According to r²SCAN+rVV10, monoclinic Rb3Tb2DyTe6 [C2/m, no. 12] has a density of states effective mass for electrons of 1.3 m₀, a 300 K effective density of conduction-band states NC of 3.8e+19 per cm³, an energy of the next conduction band above the lowest one of 0.21 eV, a hole effective mass of 0.52 m₀, an effective hole mass for density of states calculations of 1.0 m₀ and an effective density of states for holes at T = 300 K of 2.7e+19 per cm³.

According to r²SCAN+rVV10, Cs3TbEr2Se6 [C2/m] has a density of states effective mass for electrons of 1.1 m₀, a 300 K effective density of conduction-band states NC of 3e+19 per cm³, an energy of the next conduction band above the lowest one of 0.51 eV, a hole effective mass of 0.76 m₀, an effective hole mass for density of states calculations of 1.5 m₀ and an effective density of states for holes at T = 300 K of 4.5e+19 per cm³.

According to DFT-r2SCAN, YAg3Sc2Se6 [C2/m] has a density of states effective mass for electrons of 2.0 m₀, a 300 K effective density of conduction-band states NC of 7e+19 per cm³, an energy of the next conduction band above the lowest one of 0.13 eV, a hole effective mass of 0.40 m₀, an effective hole mass for density of states calculations of 0.71 m₀ and an effective density of states for holes at T = 300 K of 1.5e+19 per cm³.

At the DFT-r2SCAN level, STAS (Sr3Al3TaSi2O14) shows a density of states effective mass for electrons of 4.0 m₀, a 300 K effective density of conduction-band states NC of 2e+20 per cm³, an energy of the next conduction band above the lowest one of 0.01 eV, a hole effective mass of 4.0 m₀, an effective hole mass for density of states calculations of 11 m₀ and an effective density of states for holes at T = 300 K of 9.2e+20 per cm³.

At the r²SCAN+rVV10 level, C6H14CuN2O5 [C2/c] shows a density of states effective mass for electrons of 16 m₀, a 300 K effective density of conduction-band states NC of 1.6e+21 per cm³, an energy offset of the next same-spin conduction band of 1.95 eV, a hole effective mass of 27 m₀, an effective hole mass for density of states calculations of 16 m₀ and an effective density of states for holes at T = 300 K of 1.6e+21 per cm³.

At the DFT-r2SCAN level, monoclinic Ca3MgSi2O8 (tricalcium magnesium disilicate) [C2/c, no. 15] shows a density of states effective mass for electrons of 0.50 m₀, a 300 K effective density of conduction-band states NC of 8.9e+18 per cm³, an energy of the next conduction band above the lowest one of 0.57 eV, a hole effective mass of 5.9 m₀, an effective hole mass for density of states calculations of 12 m₀ and an effective density of states for holes at T = 300 K of 1e+21 per cm³.

According to r²SCAN+rVV10, C34H20F4O2 [P-1] has a density of states effective mass for electrons of 5.3 m₀, a 300 K effective density of conduction-band states NC of 3e+20 per cm³, an energy of the next conduction band above the lowest one of 0.18 eV, a hole effective mass of 2.2 m₀, an effective hole mass for density of states calculations of 5.2 m₀ and an effective density of states for holes at T = 300 K of 3e+20 per cm³.

At the r²SCAN+rVV10 level, tetragonal Na2LiTaSe4 [P-42m, no. 111] shows a density of states effective mass for electrons of 2.0 m₀, a 300 K effective density of conduction-band states NC of 7.2e+19 per cm³, an energy of the next conduction band above the lowest one of 0.01 eV, a hole effective mass of 2.9 m₀, an effective hole mass for density of states calculations of 4.3 m₀ and an effective density of states for holes at T = 300 K of 2.2e+20 per cm³.

According to r²SCAN+U, orthorhombic ZnCoGeO4 [Cmcm, no. 63] has a density of states effective mass for electrons of 0.31 m₀, a 300 K effective density of conduction-band states NC of 4.3e+18 per cm³, an energy offset of the next same-spin conduction band of 1.40 eV, a hole effective mass of 8.3 m₀, an effective hole mass for density of states calculations of 7.5 m₀ and an effective density of states for holes at T = 300 K of 5.1e+20 per cm³.

According to r²SCAN+U, NaCoMnCl6 [C2/c] has a density of states effective mass for electrons of 8.7 m₀, a 300 K effective density of conduction-band states NC of 6.5e+20 per cm³, an energy offset of the next same-spin conduction band of 0.01 eV, a separation between Ec↑ and Ec↓ of 2.29 eV, a hole effective mass of 11 m₀ and an effective hole mass for density of states calculations of 5.3 m₀.

According to DFT-r2SCAN, triclinic Ho2Zn(SO4)2(TeO3)2 [P-1, no. 2] has a density of states effective mass for electrons of 3.6 m₀, a 300 K effective density of conduction-band states NC of 1.7e+20 per cm³, an energy of the next conduction band above the lowest one of 0.31 eV, a hole effective mass of 5.1 m₀, an effective hole mass for density of states calculations of 7.1 m₀ and an effective density of states for holes at T = 300 K of 4.7e+20 per cm³.

According to r²SCAN+rVV10, monoclinic NaCa2BiCl8 [P2/m, no. 10] has a density of states effective mass for electrons of 5.0 m₀, a 300 K effective density of conduction-band states NC of 2.8e+20 per cm³, an energy of the next conduction band above the lowest one of 0.23 eV, a hole effective mass of 2.1 m₀, an effective hole mass for density of states calculations of 3.5 m₀ and an effective density of states for holes at T = 300 K of 1.6e+20 per cm³.